Simulation summary

compound, space group, case, theory, remark, result
monoclinic HfO2, P21/c, "hafnium self-interstitial, net spin 0 μB at charge 0 and 1 μB at charge -1", r2SCAN, such values missed their lab check, "relaxation energy (charge 0, from the geometry of charge -1) 0.66 eV"
GaN, -, "iridium interstitial, net spin 0 μB at charge +1 and 1 μB at charge 0", DD-r2SCAN, a lower electronic state was found; such values missed their lab check, "relaxation energy (charge +1, from the geometry of charge 0) 1.30 eV; Huang Rhys factor (charge +1, from the geometry of charge 0) 65; effective phonon energy (charge +1, along the +1/0 configuration coordinate) 18 meV; relaxation energy (charge 0, from the geometry of charge +1) 0.88 eV; Huang Rhys factor (charge 0, from the geometry of charge +1) 47; effective phonon energy (charge 0, along the +1/0 configuration coordinate) 16 meV"
4H-SiC, P63mc, "Cl on C's site next to a vacancy of C, on the quasi-cubic site of C and the quasi-cubic site of C, net spin 0 μB at charge +3 and 1 μB at charge +2, in a metastable form at charge +3", DD-r2SCAN, such values missed their lab check, "relaxation energy (charge +3, from the geometry of charge +2) 0.59 eV; Huang Rhys factor (charge +3, from the geometry of charge +2) 15; effective phonon energy (charge +3, along the +3/+2 configuration coordinate) 35 meV; relaxation energy (charge +2, from the geometry of charge +3) 0.64 eV; Huang Rhys factor (charge +2, from the geometry of charge +3) 15; effective phonon energy (charge +2, along the +3/+2 configuration coordinate) 39 meV"
beta-Si3N4, P63/m, "nitrogen self-interstitial, net spin 0 μB at charge -1 and 1 μB at charge -2, in a metastable form at charge -1", r2SCAN, one charge is never the lowest (negative U); such values missed their lab check, "relaxation energy (charge -1, from the geometry of charge -2) 1.91 eV; Huang Rhys factor (charge -1, from the geometry of charge -2) 26; effective phonon energy (charge -1, along the -1/-2 configuration coordinate) 69 meV; effective phonon energy (charge -2, along the -1/-2 configuration coordinate) 71 meV; emission width at 0 K (hole capture at charge -2) 0.67 eV"
α-quartz SiO2, -, "nitrogen interstitial, net spin 1 μB at charge -2 and 0 μB at charge -3, in a metastable form at charge -2", r2SCAN, one charge is never the lowest (negative U); an unsure charge correction; such values missed their lab check, "relaxation energy (charge -2, from the geometry of charge -3) 1.34 eV; relaxation energy (charge -3, from the geometry of charge -2) 2.38 eV"
Si, -, "nickel–sulfur complex (Ni_i–S_Si), net spin 0 μB at charge +2 and 1 μB at charge +1", HSE06, such values missed their lab check, "relaxation energy (charge +2, from the geometry of charge +1) 0.13 eV; Huang Rhys factor (charge +2, from the geometry of charge +1) 6.6; effective phonon energy (charge +2, along the +2/+1 configuration coordinate) 19 meV; relaxation energy (charge +1, from the geometry of charge +2) 0.08 eV; Huang Rhys factor (charge +1, from the geometry of charge +2) 4.4; effective phonon energy (charge +1, along the +2/+1 configuration coordinate) 18 meV"
InGaZnO4, P2/m, "vacancy–zinc complex (V_O–Zn_Ga), with its cations ordered, on the O site with 2 Ga + 2 Zn neighbours at a mean 1.99 Å, net spin 1 μB at charge 0 and 0 μB at charge -1", r2SCAN, one charge is never the lowest (negative U); one charge would lose its carrier to a band; from an extrapolated curve; such values missed their lab check, "relaxation energy (charge -1, from the geometry of charge 0) 0.81 eV; Huang Rhys factor (charge -1, from the geometry of charge 0) 33"
zincblende SiGe, F-43m, "vanadium interstitial, an ordered alloy, net spin 4 μB at charge +1 and 3 μB at charge 0, in a metastable form at charge 0", DD-r2SCAN, a lower electronic state was found; such values missed their lab check, "relaxation energy (charge +1, from the geometry of charge 0) 0.06 eV; Huang Rhys factor (charge +1, from the geometry of charge 0) 2.9; effective phonon energy (charge +1, along the +1/0 configuration coordinate) 20 meV; effective phonon energy (charge 0, along the +1/0 configuration coordinate) 17 meV; emission width at 0 K (hole capture at charge 0) 0.09 eV"